regular Si-O bond near the HfSiO4/Si(001) interface, 0.1 Å into the Si from interface 1, the upper (001) face of Si against HfSiO4, total charge 0, reaction: among the atoms of Si-O + H2O, a step that breaks O-H and forms Si-O and O-H | r²SCAN (remark: one path at one site in one model; a more direct path may be much lower; not checked against measurements) | ΔETS vs. neutral site + H2O(g) 1.45 eV
intact Al–O bond near the interface between Al2O3 and 4H-SiC(0001), 1.3 Å into the amorphous Al2O3 from interface 1, the Si face, (0001), of 4H-SiC against Al2O3, total charge 0, reaction: Al-O + H2O → Al-OH + H-O | HSE06 (remark: one path at one site in one model; an end point may not be fully relaxed; r2SCAN's zero-point terms may not suit the hybrids; not checked against measurements) | ΔETS vs. neutral site + H2O(g) 1.09 eV